Simulation summary

formula & space group & method & calculated smallest direct gap [eV] \\
\hline
Bi2Sb4O8Se & P-1 & r²SCAN & 2.140 \\
CdCsO4RbZn2 & Cm, no. 8 & PBEsol & 1.340 \\
BaBrCl & R-3m, no. 166 & DD-RSH-CAM & 8.011 \\
GaPt2SbTi2 & I-42d, no. 122 & TASK & 1.036 \\